crystal & space group & case & theory & remark & nearest-neighbour In–O distance, charge state +3 [Å] & indium displacement from the lattice site in the +3 charge state [Å] \\
\hline
HfZrO4 & P-1 & In replacing Zr, an ordered alloy & DD-RSH-CAM & this charge state isn't settled & 2.07 & 0.27 \\